- ZrMoIr2Si2 (Pmn21), (100) surface, 7.6 Å film: r2SCAN meta-GGA average nearest-neighbor distance ⟨d_NN⟩ 2.436 Å, film thickness measured between the outermost atomic centers 6.317 Å, closest atom–atom distance 2.313 Å
- rock-salt CsCl(001), 13.8 Å film: DFT (PBEsol) average nearest-neighbor distance ⟨d_NN⟩ 3.411 Å, film thickness measured between the outermost atomic centers 10.31 Å, closest atom–atom distance 3.407 Å
- Al2O3(11-20) (R-3), 7.3 Å film: DFT (PBE) average nearest-neighbor distance ⟨d_NN⟩ 1.812 Å, film thickness measured between the outermost atomic centers 6.739 Å, closest atom–atom distance 1.716 Å
- Ru2NbTa(110) (P4/mmm), 6.5 Å film: DFT (PBE) average nearest-neighbor distance ⟨d_NN⟩ 2.666 Å, film thickness measured between the outermost atomic centers 4.487 Å, closest atom–atom distance 2.618 Å